r²SCAN+rVV10 run on bare a-InGaZnO4, C atom (bonded to 3 H and Al; C-Al 1.95 Å) of intact adsorbed AlMe3, θ = 0.86 nm⁻² (remark: one small patch, and a learned potential made the glass; at best metastable, as a reacted form is lower) finished: bond length C-H = 1.09 Å, height above the adsorbate-free surface's top heavy atom = 2.9 Å
r²SCAN ΔSCF on r²SCAN+rVV10 geometries run on OH-terminated α-cristobalite SiO2(101) bearing 4.9 single Si–OH groups per square nanometer, N atom (in C7H11NZr; bonded to 2 C and Zr; accepting an H bond from O) of the adsorbed product of the step O-Zr(C5H5)(NMe2)2* + H → O-Zr(C5H5)(NMe2)* + HNMe2 (earlier: ZrCp(NMe2)3 binds at O-H and loses NMe2 as HNMe2), θ = 0.61 nm⁻² (remark: its lab check passed, but had no case like this; the product may have lower forms) finished: core-level N 1s binding energy (from the vacuum level of the adsorbate-free surface, calibrated to one measured line) = 402.91 eV
DFT (r2SCAN) run on cobalt disilicide in Fm-3m, free-standing (100) slab, 3.1 nm thick,, atomic layers: 23, termination: Si on both faces finished: relaxed interlayer spacing (layers 1 and 2 from the top) = 1.296 Å, relaxed interlayer spacing (layers 2 and 3 from the top) = 1.334 Å, relaxed interlayer spacing (layers 3 and 4 from the top) = 1.315 Å
r²SCAN ΔSCF on r²SCAN+rVV10 geometries run on clean Si(100)-p(2×2) with buckled dimers, Cl atom (in Cl3Hf; bonded to Hf; one of 3 alike) of the adsorbed product of the step HfCl4 → HfCl3* + Cl*, θ = 0.85 nm⁻² (remark: not checked against measurements; the product may have lower forms) finished: core-level Cl 2p3/2 binding-energy shift (relative to Cl bonded to Hf in gaseous HfCl4) = -2.57 eV, initial-state part of the Cl 2p3/2 shift (relative to Cl bonded to Hf in gaseous HfCl4) = -0.54 eV, final-state (screening) part of the Cl 2p3/2 shift (relative to Cl bonded to Hf in gaseous HfCl4) = -2.03 eV
HSE06 on r²SCAN+rVV10 geometries run on cerium-doped HfO2 in the polar Pca2_1 phase, Ce on 6.25% of cation sites, (111) film, in-plane biaxial strain +3%, a single quasi-random Hf30Ce2O64 configuration, best (lowest) unconstrained path found for reversing P in 32 f.u. finished: calculated band gap (at the transition state) = 4.06 eV
rev-vdW-DF2 run on P adlayer on the Al-terminated θ-CuAl2(001) surface, supercell area of 1.46 nm² (remark: not checked against measurements; lies above a mixture of thinner and denser layers in rev-vdW-DF2) finished: mean formation energy per adsorbate (2.7 per nm², against PH3(g) and H2(g)) = -1.46 eV
RPBE//rev-vdW-DF2 run on the reaction SiBr3* → SiBr2* + Br* on Mo(321) (remark: a reactant or product has no intact minimum; further bonds break past the saddle) finished: activation barrier from the adsorbed reactant = 0.10 eV
rev-vdW-DF2 run on N2H4 on Ru(10-11) (remark: this method missed its lab check) finished: adsorption energy (negative if bound) = -1.83 eV, formation energy (against NH3(g) and H2(g)) = 0.06 eV
DFT (r2SCAN) run on monoclinic hafnium oxide in P21/c, C_O-Nb_Hf associate, charge +3, at a 3-fold site of O, C1 symmetry, local vibrational mode: the only one (remark: its lab check passed, but had no case like this; the structure may be metastable in r2SCAN) finished: harmonic wavenumber = 921 cm-1, harmonic wavenumber (¹³C in place of ¹²C at the defect's C) = 892 cm-1
r²SCAN+rVV10 run on SnO2 (rutile, P4₂/mnm, clean (110) surface), reaction Sn* + 4 CH3COOH(g) → Sn vacancy holding 4 H + Sn(CH3COO)4(g) at a top Sn atom (originally bonded to 5 O), 1.29 nm² supercell (remark: this method missed its lab check on which materials etch; sensitive to the slab's thickness) finished: overall reaction energy per atom removed = -2.34 eV
ωB97M-V//r²SCAN+rVV10 run on a-Si3N4 with 4.3 NH2/nm² and 4.3 NH/nm², reaction N-H* + Mo(NtBu)2(NMe2)2 → N-Mo(NtBu)2(NMe2)* + HNMe2 (Mo(NtBu)2(NMe2)2 = bis(tert-butylimido)bis(dimethylamido)molybdenum) at a full inhibitor layer of acetylacetone (enol) (bound by Hacac + NH2* → C5H7O2* + NH3; 3.4 per nm²), less one molecule per cell,, surface cell area 1.16 nm² (remark: not checked against measurements; from a constrained structure, not a true saddle; its edge-sharing tetrahedra may be unusually reactive; one patch of a glass that a learned potential made; the slab has a lower form) finished: transition-state energy (relative to the separated reactants) = 2.29 eV, shift of the transition-state energy by the inhibitor (inhibited less uninhibited surface, each at its best site) = 2.71 eV
r²SCAN ΔSCF on r²SCAN+rVV10 geometries run on clean (0001)-oriented α-Al2O3 surface, C atom (bonded to 3 H and C; one of 2 alike) of intact adsorbed iPrOH, θ = 0.73 nm⁻² finished: core-level C 1s binding energy (from the vacuum level of the adsorbate-free surface, calibrated to one measured line) = 290.43 eV